DFT results

We ran r2SCAN+rVV10 on N_S in free-standing puckered monolayer SnS (remark: not checked against measurements) and found that its formation energy when neutral (from N2 gas and α-S) is 2.55 eV.

When the reaction Ru(cyclo[CCHCHCHCH])(Cp)* → Ru(Cp)* + cyclo[CCHCHCHCH]* on Ru(10-15) is calculated with rev-vdW-DF2, the Ru-C distance in the transition state (breaking bond) is 2.65 Å, the magnitude of the transition state's imaginary frequency (rigid slab) is 115 cm-1, the net Bader charge on the adsorbate in the transition state is -0.28 e and the zero-point correction to the forward barrier is 0.06 eV.

We ran PBEsol on r2SCAN+rVV10 geometries on a free-standing (101) film of 4 cation layers cut from anatase (I41/amd) TiO2 (2×1 cell, with 2 H2O taken up on each face per 39 Å² cell) (remark: the same calculation in r2SCAN+rVV10 missed its lab check) and found that its surface energy (mean of both faces, relative to the crystal and free H2O at 0 K) is -0.08 J/m² and its energy change from the bare film (per H2O taken up, negative if favorable) is -0.799 eV.

We ran TASK on HfO2/Si(001) interface with a nearby oxygen vacancy (1.0 Å into the amorphous HfO2 from interface 2, the lower (001) face of Si against HfO2, at a site bonded to 1 Hf + 1 Si) (remark: one site in one model; one charge is only metastable; the same calculation in HSE06 missed its lab check) and found that its transition level above valence band of Si (+1/0) is -0.23 eV.